{"compound": "α-cristobalite SiO2(101) with 4.9 Q³ silanols/nm²", "system": "surface O atom (bonded to H and Si, and to Ru of the adsorbate; level with the adsorbate-free surface's top heavy atom) beside the adsorbed product of the step O-H* + RuCp2 → O-Ru(C5H5)* + CpH, θ = 0.61 nm⁻²", "method": "PBEsol ΔSCF on r2SCAN+rVV10 geometries", "remark": "its lab check passed, but had no case like this; the product may have lower forms", "O 1s core-electron binding energy (CEBE) from the adsorbate-free substrate's vacuum level on a scale anchored to one measured line [eV]": 539.19, "E_B(O 1s) − E_B(substrate O 1s) [eV]": 1.25}